With DFT (r2SCAN), we obtain for the (Al<sub>La</sub>–N<sub>O</sub>) defect complex in hexagonal lanthanum sesquioxide (P-3m1, no. 164) (charge +2, at a 4-fold site of O, C1 symmetry, local vibrational mode: the 3rd highest of 5, mainly a stretch of O-Al) (remark: its lab check passed, but had no case like this) an isotope shift of the harmonic wavenumber (¹⁸O in place of ¹⁶O at an O 1.79 Å from the defect's Al) of -17.6 cm-1. Calculations on B on Ga's site next to P on N's site in wurtzite GaN (P63mc) (charge 0, Cs symmetry, local vibrational mode: the 3rd highest of 7, mostly of atoms other than the defect's B, in a phonon gap) with DFT (r2SCAN) (remark: its lab check passed, but had no case like this) yield an isotope shift of the harmonic wavenumber (¹⁰B in place of ¹¹B at the defect's B) of 0.5 cm-1. With DFT (r2SCAN), we obtain for B on As's site in zinc-blende GaAs (F-43m) (charge -2, Td symmetry, local vibrational mode: the only one, 3-fold degenerate) an isotope shift of the harmonic wavenumber (¹⁰B in place of ¹¹B at the defect's B) of 26.5 cm-1.